DFT results

[r2SCAN meta-GGA] YNi₄As in Cmmm: unscreened intraband plasma energy = 4.52 eV, smallest eigenvalue of the unscreened plasma frequency tensor = 3.96 eV, ħω of the lowest plasmon = 16.44 eV, −Re(ε)/Im(ε) at a wavelength of 633 nm = 0.54, solar absorptance of an opaque sample = 35 %, visible light transmission (VLT) through a 10 nm film = 33 %
[r2SCAN meta-GGA] Ca₃Ni₄Ga₄ in I4̄3m: unscreened intraband plasma energy = 2.87 eV, ħω of the lowest plasmon = 13.24 eV, −Re(ε)/Im(ε) at a wavelength of 633 nm = 0.13, solar absorptance of an opaque sample = 41 %, visible light transmission (VLT) through a 10 nm film = 33 %, average interband ε₂ between 800 and 2500 nm = 46
[r2SCAN meta-GGA] Rh₂TaIn in P4/mmm: unscreened intraband plasma energy = 5.36 eV, smallest eigenvalue of the unscreened plasma frequency tensor = 4.98 eV, ħω of the lowest plasmon = 12.11 eV, −Re(ε)/Im(ε) at a wavelength of 633 nm = 0.05, solar absorptance of an opaque sample = 41 %, visible light transmission (VLT) through a 10 nm film = 22 %
[r2SCAN meta-GGA] Ni7Si8 in P2/m: unscreened intraband plasma energy = 4.32 eV, smallest eigenvalue of the unscreened plasma frequency tensor = 2.48 eV, ħω of the lowest plasmon = 20.71 eV, solar absorptance of an opaque sample = 44 %, visible light transmission (VLT) through a 10 nm film = 25 %, width of the hyperbolic region = 0.00 eV
[r2SCAN meta-GGA] Fe4Co2GeSi in P-4m2: unscreened intraband plasma energy = 5.52 eV, ħω of the lowest plasmon = 21.48 eV, −Re(ε)/Im(ε) at a wavelength of 633 nm = 0.10, solar absorptance of an opaque sample = 41 %, visible light transmission (VLT) through a 10 nm film = 17 %, width of the hyperbolic region = 0.00 eV
[r2SCAN meta-GGA] MgSc₄S₅ in I4/m: unscreened intraband plasma energy = 4.48 eV, smallest eigenvalue of the unscreened plasma frequency tensor = 3.88 eV, ħω of the lowest plasmon = 2.53 eV, above-plasmon transparency window width = 1.28 eV, −Re(ε)/Im(ε) at a wavelength of 633 nm = 1.9, solar absorptance of an opaque sample = 36 %
[r2SCAN meta-GGA] Ba3BiSb2O9 in P-3m1: unscreened intraband plasma energy = 2.10 eV, smallest eigenvalue of the unscreened plasma frequency tensor = 1.44 eV, ħω of the lowest plasmon = 0.89 eV, onset of interband transitions = 1.05 eV, above-plasmon transparency window width = 0.16 eV, solar absorptance of an opaque sample = 79 %
[r2SCAN meta-GGA] Ca₂Ni₃RuGe₄ in P4̄m2: unscreened intraband plasma energy = 4.13 eV, smallest eigenvalue of the unscreened plasma frequency tensor = 3.23 eV, ħω of the lowest plasmon = 16.03 eV, −Re(ε)/Im(ε) at a wavelength of 633 nm = 0.45, solar absorptance of an opaque sample = 40 %, visible light transmission (VLT) through a 10 nm film = 33 %
[r2SCAN meta-GGA] Hf2ZrN in Pnna: unscreened intraband plasma energy = 1.51 eV, smallest eigenvalue of the unscreened plasma frequency tensor = 1.17 eV, ħω of the lowest plasmon = 16.75 eV, solar absorptance of an opaque sample = 47 %, visible light transmission (VLT) through a 10 nm film = 27 %, width of the hyperbolic region = 0.00 eV
[r2SCAN meta-GGA] YPd₁₅Sn₄ in P4/mmm: unscreened intraband plasma energy = 2.19 eV, smallest eigenvalue of the unscreened plasma frequency tensor = 1.61 eV, −Re(ε)/Im(ε) at a wavelength of 633 nm = 0.22, solar absorptance of an opaque sample = 37 %, visible light transmission (VLT) through a 10 nm film = 17 %, width of the hyperbolic region = 0.00 eV
[r2SCAN meta-GGA] Zr₆IrBi₂ in P6̄2m: unscreened intraband plasma energy = 3.31 eV, smallest eigenvalue of the unscreened plasma frequency tensor = 2.02 eV, ħω of the lowest plasmon = 16.29 eV, solar absorptance of an opaque sample = 45 %, visible light transmission (VLT) through a 10 nm film = 23 %, width of the hyperbolic region = 0.00 eV
[r2SCAN meta-GGA] LiWPt₆ in P4/mmm: unscreened intraband plasma energy = 3.52 eV, smallest eigenvalue of the unscreened plasma frequency tensor = 2.91 eV, solar absorptance of an opaque sample = 36 %, visible light transmission (VLT) through a 10 nm film = 10 %, width of the hyperbolic region = 0.00 eV, average interband ε₂ between 800 and 2500 nm = 51
[r2SCAN meta-GGA] Pt₂CuZn₈ in Immm: unscreened intraband plasma energy = 6.46 eV, smallest eigenvalue of the unscreened plasma frequency tensor = 5.85 eV, ħω of the lowest plasmon = 13.85 eV, −Re(ε)/Im(ε) at a wavelength of 633 nm = 0.80, solar absorptance of an opaque sample = 28 %, visible light transmission (VLT) through a 10 nm film = 28 %
[r2SCAN meta-GGA] Zr3CuC in Cmcm: unscreened intraband plasma energy = 2.85 eV, smallest eigenvalue of the unscreened plasma frequency tensor = 2.60 eV, ħω of the lowest plasmon = 16.93 eV, −Re(ε)/Im(ε) at a wavelength of 633 nm = 0.36, solar absorptance of an opaque sample = 46 %, visible light transmission (VLT) through a 10 nm film = 38 %
[r2SCAN meta-GGA] La₃Ag₂Au in P4/mmm: unscreened intraband plasma energy = 4.86 eV, smallest eigenvalue of the unscreened plasma frequency tensor = 4.48 eV, ħω of the lowest plasmon = 10.66 eV, −Re(ε)/Im(ε) at a wavelength of 633 nm = 0.17, solar absorptance of an opaque sample = 40 %, visible light transmission (VLT) through a 10 nm film = 32 %
[r2SCAN meta-GGA] PdCu₉Au₂ in P4/mmm: unscreened intraband plasma energy = 6.44 eV, smallest eigenvalue of the unscreened plasma frequency tensor = 6.24 eV, −Re(ε)/Im(ε) at a wavelength of 633 nm = 1.0, solar absorptance of an opaque sample = 25 %, visible light transmission (VLT) through a 10 nm film = 34 %, width of the hyperbolic region = 0.00 eV